optB88-vdW//rev-vdW-DF2 predicts that Al(CH3)2* dissociation into Al(CH3)* and CH3* on Mo(111) (remark: the same calculation in rev-vdW-DF2 missed its lab check) has an E_TS − E_IS, with the adsorbed reactant as initial state of 0.39 eV.
transition-state theory on r2SCAN+rVV10 gives HfCl4 adsorbed on a full inhibitor layer of butanethiol (bound by BuSH → C4H9S* + ½ H2; 6.1 per nm²) on clean Cu(111) (A = 1.48 nm², P = 10 Pa) (remark: not checked against measurements; with estimated vibrations) a log10 of the equilibrium fractional coverage of the molecular (non-dissociated) precursor state at 250 °C, ignoring its reactions of -10.6.
ωB97M-V//ωB97X-D3(BJ) gives the gas-phase dissociation nOctSH⁺ → CH3CH2CH2CH2CH2CH2CH2CHSH⁺ + H (parent molecule: 1-octanethiol) (remark: not checked against measurements) an energy of dissociation at 0 K of 1.87 eV.
ωB97M-V//r2SCAN+rVV10 gives the reaction O-H* + O-Hf(OH)3* → (O)2Hf(OH)2* + H2O (condensation; following O-H* + HfCl4 → O-HfCl3* + HCl and then O-HfCl3* + H2O → O-HfCl2(OH)* + HCl and then O-HfCl2(OH)* + H2O → O-HfCl(OH)2* + HCl and then O-HfCl(OH)2* + H2O → O-Hf(OH)3* + HCl; the grafted Hf is bonded to two O and one OH of the surface) on hydroxylated monoclinic HfO2(-111) with 2.3 terminal and 2.3 bridging OH/nm² (A = 1.31 nm² per surface cell) (remark: not checked against measurements) a ΔE to the non-interacting products (reaction energy) of 2.12 eV, a reaction energy, final state = products on the surface before desorption of 0.89 eV and a desorption energy E_des (gaseous product) of 1.23 eV.